At the GFN1-xTB (tight binding) level, indium phosphide (+1.5% equibiaxial strain in (001)) shows an energy relative to the unstrained cell of 2.838 meV/atom and a mean in-plane stress, positive in tension of 1.127 GPa.